We ran B3LYP-D4/C-PCM on the intermediate in the aqueous cleavage of the Si-Si bond of Si(SiH3)F2-SiH3 (a cluster model of silicon) by HCl (3 further explicit waters, etchant at 1 mol/L, its parts already together, associative path; at this point: adduct) and found that its Si-Si distance (bond to the leaving group) is 2.345 Å, its Si-Cl distance (new bond) is 2.751 Å and its angle between the new bond and the bond to the leaving group is 79 degrees.

We ran B3LYP-D4/C-PCM on the second transition state in the aqueous cleavage of the Si-Si bond of Si(SiH3)(SnH3)(OH)-SiH3 (a cluster model of SiGeSn) by F⁻ (3 further explicit waters, etchant at 1 mol/L, associative path; at this point: Si-Si breaks) and found that its Si-Si distance (bond to the leaving group) is 3.556 Å and its magnitude of the imaginary frequency is 55 cm-1.

We ran B3LYP-D4/C-PCM on the fourth transition state in the aqueous cleavage of the Si-Si bond of SiH2(SiH3)-SiH3 (a cluster model of silicon) by water (helped by ethylenediamine) (3 further explicit waters, etchant at 1 mol/L, associative path; at this point: H transfer) and found that its Si-Si distance (bond to the leaving group) is 5.653 Å and its magnitude of the imaginary frequency is 1163 cm-1.

When the second intermediate in the aqueous oxidation of the Si-Si bond of Si(SiH3)3-SiH3 (a cluster model of silicon) by HO2⁻ (3 further explicit waters, etchant at 1 mol/L, multistep oxidation; at this point: with the bond broken and nothing in its place) is calculated with B3LYP-D4/C-PCM, the Si-Si distance (bond to the leaving group) is 4.184 Å.

We ran B3LYP-D4/C-PCM on the third transition state in the aqueous cleavage of the Si-Si bond of Si(OH)3-SiH3 (a cluster model of silicon) by HF (4 further explicit waters, etchant at 1 mol/L, associative path; at this point: H transfer) and found that its Si-Si distance (bond to the leaving group) is 4.104 Å and its magnitude of the imaginary frequency is 462 cm-1.

We ran B3LYP-D4/C-PCM on the second intermediate in the aqueous cleavage of the Si-Si bond of SiH(SiH3)2-SiH3 (a cluster model of silicon) by water (helped by F⁻) (3 further explicit waters, etchant at 1 mol/L, associative path; at this point: with the bond broken and a new group on the center) and found that its Si-Si distance (bond to the leaving group) is 4.072 Å, its Si-O distance (new bond) is 1.674 Å and its angle between the new bond and the bond to the leaving group is 47 degrees.

When the second transition state in the aqueous cleavage of the Si-Si bond of Si(OH)2-Si on an edge of a ten-atom cage cut from silicon and capped with H, as on a (100) face (a cluster model of silicon) by HF (3 further explicit waters, etchant at 1 mol/L, associative path; at this point: Si-Si breaks) is calculated with B3LYP-D4/C-PCM (remark: the vibrations don't confirm a saddle), the Si-Si distance (bond to the leaving group) is 3.178 Å.

When the first transition state in the aqueous oxidation of the Si-Si bond of SiH2(OH)-SiF3 (a cluster model of silicon) by HO2⁻ (3 further explicit waters, etchant at 1 mol/L, multistep oxidation; at this point: Si-O forms and 3 H transfers) is calculated with B3LYP-D4/C-PCM, the Si-Si distance (bond to the leaving group) is 2.354 Å and the magnitude of the imaginary frequency is 172 cm-1.

We ran B3LYP-D4/C-PCM on the first intermediate in the aqueous cleavage of the Si-Si bond of Si(OH)2F-SiH3 (a cluster model of silicon) by HF2⁻ (3 further explicit waters, etchant at 1 mol/L, associative path; at this point: adduct) and found that its Si-Si distance (bond to the leaving group) is 2.352 Å.

We ran ωB97X-D3(BJ) on the gas-phase oxidative addition Rh(C2H4)(acac) + Si2H6 → Rh(C2H4)(SiH3)2(acac) (acac: acetylacetonate) (remark: the bond is only partly broken in the product) and found that its Si-Si distance (broken bond, in the product) is 2.73 Å, its Si-Si Mayer bond order (broken bond, in the product) is 0.29, its Rh-Si distance (shorter new bond in the product) is 2.29 Å, its Rh-Si Mayer bond order (shorter new bond in the product) is 0.88, its Rh-Si distance (longer new bond in the product) is 2.30 Å and its Rh-Si Mayer bond order (longer new bond in the product) is 0.87.

When the second intermediate in the aqueous cleavage of the Si-Si bond of Si(SiH3)(CH3)(OH)-SiH3 (a cluster model of silicon with carbon) by F⁻ (3 further explicit waters, etchant at 1 mol/L, associative path; at this point: with the bond broken and a new group on the center) is calculated with B3LYP-D4/C-PCM, the Si-Si distance (bond to the leaving group) is 4.174 Å, the Si-F distance (new bond) is 1.654 Å and the angle between the new bond and the bond to the leaving group is 107 degrees.

When the second intermediate in the aqueous cleavage of the Si-Si bond of Si(SiH3)2(OH)-SiH3 (a cluster model of silicon) by HF2⁻ (2 further explicit waters, etchant at 1 mol/L, associative path; at this point: with the bond broken and a new group on the center) is calculated with B3LYP-D4/C-PCM, the Si-Si distance (bond to the leaving group) is 4.097 Å, the Si-F distance (new bond) is 1.649 Å and the angle between the new bond and the bond to the leaving group is 164 degrees.

We ran B3LYP-D4/C-PCM on the first transition state in the aqueous cleavage of the Si-Si bond of SiH2(SiH3)-SiH3 (a cluster model of silicon) by H2F3⁻ (3 further explicit waters, etchant at 1 mol/L, associative path; at this point: Si-F forms and 2 H transfers) and found that its Si-Si distance (bond to the leaving group) is 2.341 Å, its magnitude of the imaginary frequency is 124 cm-1, its Si-F distance (forming bond) is 2.119 Å and its angle between the forming bond and the bond to the leaving group is 87 degrees.

When the oxidative addition Ni(PF3)3(g) + Si2H6(g) → Ni(SiH3)2(PF3)3(g) is calculated with ωB97X-D3(BJ), the Si-Si distance (broken bond, in the product) is 4.58 Å, the Si-Si Mayer bond order (broken bond, in the product) is 0.07, the Ni-Si distance (shorter new bond in the product) is 2.28 Å, the Ni-Si Mayer bond order (shorter new bond in the product) is 0.74, the Ni-Si distance (longer new bond in the product) is 2.29 Å and the Ni-Si Mayer bond order (longer new bond in the product) is 0.73.

We ran B3LYP-D4/C-PCM on the first transition state in the aqueous cleavage of the Si-Si bond of SiF-Si across the dimer of a nine-atom cage cut from Si(100) and capped with H (a cluster model of silicon) by HF2⁻ (3 further explicit waters, etchant at 1 mol/L, associative path; at this point: Si-F forms) and found that its Si-Si distance (bond to the leaving group) is 2.364 Å, its magnitude of the imaginary frequency is 93 cm-1, its Si-F distance (forming bond) is 2.280 Å and its angle between the forming bond and the bond to the leaving group is 78 degrees.

We ran B3LYP-D4/C-PCM on the first transition state in the aqueous cleavage of the Si-Si bond of SiH2(OH)-SiH2CH3 (a cluster model of carbon-doped silicon) by HF2⁻ (3 further explicit waters, etchant at 1 mol/L, associative path; at this point: Si-F forms) and found that its Si-Si distance (bond to the leaving group) is 2.340 Å, its magnitude of the imaginary frequency is 54 cm-1, its Si-F distance (forming bond) is 2.443 Å and its angle between the forming bond and the bond to the leaving group is 77 degrees.

When the intermediate in the aqueous oxidation of the Si-Si bond of Si(OH)F-Si on an edge of a ten-atom cage cut from silicon and capped with H, as on a (100) face (a cluster model of silicon) by HO2⁻ (3 further explicit waters, etchant at 1 mol/L, multistep oxidation; at this point: adduct) is calculated with B3LYP-D4/C-PCM, the Si-Si distance (bond to the leaving group) is 2.366 Å.

When the intermediate in the aqueous cleavage of the Si-Si bond of SiH2(OH)-SiH2SiH3 (a cluster model of silicon) by water (3 further explicit waters, in pure water, direct path with no adduct; at this point: with the bond broken and a new group on the center) is calculated with B3LYP-D4/C-PCM, the Si-Si distance (bond to the leaving group) is 4.253 Å.

We ran B3LYP-D4/C-PCM on the intermediate in the aqueous cleavage of the Si-Si bond of SiH2(OH)-Si(GeH3)3 (a cluster model of SiGe) by water (3 further explicit waters, in pure water, direct path with no adduct; at this point: with the bond broken and a new group on the center) and found that its Si-Si distance (bond to the leaving group) is 4.795 Å.

We ran B3LYP-D4/C-PCM on the first intermediate in the aqueous cleavage of the Si-Si bond of SiH2(SiH3)-SiH3 (a cluster model of silicon) by water (helped by NH3) (3 further explicit waters, etchant at 1 mol/L, associative path; at this point: adduct) and found that its Si-Si distance (bond to the leaving group) is 2.349 Å, its Si-O distance (new bond) is 1.924 Å and its angle between the new bond and the bond to the leaving group is 94 degrees.

We ran B3LYP-D4/C-PCM on the third transition state in the aqueous cleavage of the Si-Si bond of SiH2(OH)-Si(SiH3)2GeH3 (a cluster model of SiGe) by HF (3 further explicit waters, etchant at 1 mol/L, associative path; at this point: H transfer) and found that its Si-Si distance (bond to the leaving group) is 4.730 Å and its magnitude of the imaginary frequency is 199 cm-1.

We ran B3LYP-D4/C-PCM on the intermediate in the aqueous cleavage of the Si-Si bond of Si(OH)3-SiH3 (a cluster model of silicon) by HF (1 further explicit water, etchant at 1 mol/L, associative path; at this point: adduct) and found that its Si-Si distance (bond to the leaving group) is 2.342 Å, its Si-F distance (new bond) is 1.698 Å and its angle between the new bond and the bond to the leaving group is 97 degrees.

When the second transition state in the aqueous oxidation of the Si-Si bond of SiH2(SiH3)-SiH3 (a cluster model of silicon) by ClO⁻ (3 further explicit waters, etchant at 1 mol/L, multistep oxidation; at this point: Si-O forms, Si-Si breaks and O-Cl breaks) is calculated with B3LYP-D4/C-PCM, the Si-Si distance (bond to the leaving group) is 2.407 Å and the magnitude of the imaginary frequency is 217 cm-1.

We ran B3LYP-D4/C-PCM on the first intermediate in the aqueous cleavage of the Si-Si bond of Si(OH)3-SiH3 (a cluster model of silicon) by F⁻ (4 further explicit waters, etchant at 1 mol/L, associative path; at this point: adduct) and found that its Si-Si distance (bond to the leaving group) is 2.357 Å, its Si-F distance (new bond) is 1.783 Å and its angle between the new bond and the bond to the leaving group is 87 degrees.

When the transition state of the gas-phase oxidative addition Pt(PF3)3 + Si2H6 → Pt(SiH3)2(PF3)3 (singlet path) is calculated with ωB97X-D3(BJ), the Si-Si distance (breaking bond) is 2.40 Å, the Si-Si Mayer bond order (breaking bond) is 0.91, the Pt-Si distance (shorter forming bond) is 2.84 Å, the Pt-Si Mayer bond order (shorter forming bond) is 0.17, the Pt-Si distance (longer forming bond) is 2.95 Å and the Pt-Si Mayer bond order (longer forming bond) is 0.11.

When the intermediate in the aqueous cleavage of the Si-Si bond of SiH-Si under the dimer of a nine-atom cage cut from Si(100) and capped with H (a cluster model of silicon) by HF (3 further explicit waters, etchant at 1 mol/L, direct path with no adduct; at this point: with the bond broken and a new group on the center) is calculated with B3LYP-D4/C-PCM, the Si-Si distance (bond to the leaving group) is 4.012 Å, the Si-F distance (new bond) is 1.655 Å and the angle between the new bond and the bond to the leaving group is 158 degrees.

We ran B3LYP-D4/C-PCM on the third transition state in the aqueous cleavage of the Si-Si bond of SiH2(OH)-SiH(SiH3)2 (a cluster model of silicon) by HF2⁻ (3 further explicit waters, etchant at 1 mol/L, associative path; at this point: H transfer) and found that its Si-Si distance (bond to the leaving group) is 4.176 Å and its magnitude of the imaginary frequency is 816 cm-1.

We ran B3LYP-D4/C-PCM on the first transition state in the aqueous cleavage of the Si-Si bond of Si(SiH3)2(OH)-SiH3 (a cluster model of silicon) by F⁻ (6 further explicit waters, etchant at 1 mol/L, associative path; at this point: Si-F forms) and found that its Si-Si distance (bond to the leaving group) is 2.393 Å, its magnitude of the imaginary frequency is 96 cm-1, its Si-F distance (forming bond) is 2.253 Å and its angle between the forming bond and the bond to the leaving group is 178 degrees.

We ran B3LYP-D4/C-PCM on the second transition state in the aqueous cleavage of the Si-Si bond of Si(SiH3)(OH)2-SiH3 (a cluster model of silicon) by water (helped by HF) (3 further explicit waters, etchant at 1 mol/L, direct path with no adduct; at this point: 2 H transfers) and found that its Si-Si distance (bond to the leaving group) is 4.153 Å and its magnitude of the imaginary frequency is 1042 cm-1.

We ran B3LYP-D4/C-PCM on the intermediate in the aqueous cleavage of the Si-Si bond of SiH(OSiH3)(SiH3)-SiH3 (a cluster model of silicon's native oxide) by HF (3 further explicit waters, etchant at 1 mol/L, associative path; at this point: adduct) and found that its Si-Si distance (bond to the leaving group) is 2.354 Å, its Si-F distance (new bond) is 1.787 Å and its angle between the new bond and the bond to the leaving group is 90 degrees.

We ran B3LYP-D4/C-PCM on the second transition state in the aqueous cleavage of the Si-Si bond of Si(OH)-Si across the dimer of a nine-atom cage cut from Si(100) and capped with H (a cluster model of silicon) by water (3 further explicit waters, in pure water, direct path with no adduct; at this point: 2 H transfers) and found that its Si-Si distance (bond to the leaving group) is 3.983 Å and its magnitude of the imaginary frequency is 1078 cm-1.

We ran B3LYP-D4/C-PCM on the second transition state in the aqueous cleavage of the Si-Si bond of SiF-Si under the dimer of a nine-atom cage cut from Si(100) and capped with H (a cluster model of silicon) by water (3 further explicit waters, in pure water, direct path with no adduct; at this point: 2 H transfers) and found that its Si-Si distance (bond to the leaving group) is 3.909 Å and its magnitude of the imaginary frequency is 910 cm-1.